DFT results

## MgHgZn2Se4 (I-42m)
derived from AMSET without the carriers' screening of phonons (r2SCAN's bands fitted to HSE06's, with spin-orbit coupling), and from the phonons' Boltzmann equation (r2SCAN+rVV10) results
peak figure of merit with holes at 600 K for the lattice scaled from 300 K: 0.36

## Ra3Bi4O12 (P4/mmm, no. 123)
DFT-r2SCAN results
volume: 16.9 Å³/atom

## BiGaTe (R-3m)
DFT-HSE06 results
theoretical band gap: 0.00 eV

## CuZnVO4 (C222_1, no. 20)
r2SCAN+U results
formation energy: -1.76 eV/atom